Calculated properties

We ran MS-PBEl on neutral Sb on the Ni site (site 2 of 3) in tetragonal calcium nickel indium antimonide (Ca₂Ni₄InSb₃) (space group P-4m2) (30 atoms per supercell, pure elements as reference) (remark: doubtful: it includes the strain energy of another functional's geometry) and found that its ΔEf is 1.85 eV.
We ran SCAN on neutral Mo on the Te site (next to 1 Mo and 2 W) in a sheet of MoW₂S₄Te₂ (27 atoms per supercell, pure elements as reference) (remark: doubtful: it includes the strain energy of another functional's geometry) and found that its ΔEf is 4.07 eV.
When monoclinic lutetium scandium zinc silicide (Lu₄Sc₂Zn₅Si) (space group Cm) is calculated with MS-PBEl, the electronic DOS in a window of about ±0.4 eV centered on the Fermi energy is 0.631 states/eV per atom.
We ran r²SCAN on the (001) surface of FePd3Au (space group C2/c) (4.5 Å film) and found that its WF is 5.05 eV.
When a (0001)-oriented surface of rhombohedral intermetallic Ag₆Al (space group R-3) (film thickness 7.0 Å) is calculated with MVS (remark: doubtful), the electronic DOS in a window of about ±0.2 eV centered on the Fermi energy is 0.336 states/eV per atom.
When La2YLu3O9 (space group P3m1) is calculated with MACE-MPA-0 (machine-learned potential), the elastic stiffness coefficient c11 is 194.0 GPa, the elastic stiffness coefficient c12 is 148.6 GPa, the elastic stiffness coefficient c13 is 88.51 GPa, the elastic stiffness coefficient c33 is 158.1 GPa and the elastic stiffness coefficient c44 is 65.33 GPa.
When a neutral Te interstitial in TeBr4 (space group P-1) (30-atom cell, Br-rich) is calculated with PET-OMat-S+D3(BJ) (machine-learned potential), the ΔEf is 4.30 eV.
We ran r²SCAN on In at the Ag position (site 2 of 2) in orthorhombic Ag₃PSe₄ (space group Pmn2₁) (site fraction 1/12) and found that its substitution energy is 0.18 eV.
When tetragonal PbCs₂Cl₂Br₂ (space group I4/mmm) is calculated with HISS, the theoretical smallest direct gap is 3.611 eV.
When a neutral Ag monovacancy in tetragonal intermetallic Sc₄Ir₃Ag (space group P4/mmm) (32 atoms per supercell, pure elements as reference) is calculated with OFR2 (remark: doubtful: it includes the strain energy of another functional's geometry), the ΔEf is 1.19 eV.
We ran vdW-DF3-opt2 on monoclinic Ge₂ZrF₈ (space group C2/m) (remark: doubtful) and found that its hole conductivity effective mass (directional harmonic mean) is 1.659 m_e.
When Ru at the Co position (site 2 of 3) in rhombohedral intermetallic YbCo₃ (space group R-3m) (dopant: Ru, 11.1%) is calculated with PBEsol+SOC (remark: 4f moments left out), the electronic DOS in a window of about ±0.4 eV centered on the Fermi energy is 1.313 states/eV per atom, the net magnetic moment of the simulation cell (spin only) is 10.72 μ_B, the max. atomic spin moment ms is 1.634 μ_B and the highest atom-resolved orbital moment mL in absolute value is 0.132 μ_B.